Computed values

AgPt2Ni (10-14) surface (R-3m, No. 166), terminated by AgPt2Ni over AgPt2Ni by DFT (r2SCAN) → tensile surface stress averaged over directions 2.8 N/m
TmN (Fm-3m), (210) surface, ending in TmN over TmN by DFT (r2SCAN) (remark: 4f levels left out) → tensile surface stress averaged over directions 0.7 N/m
Ti2Ge3Si (001) surface (Pmma, No. 51), terminated by Ge over Ti, pattern: 2 of 2 that end so by DFT (r2SCAN) → tensile surface stress averaged over directions 2.0 N/m
shandite-type Pb2Pd3Se2 (0001) surface, terminated by a half-occupied layer of Pb over Se by DFT (r2SCAN) → tensile surface stress averaged over directions 0.7 N/m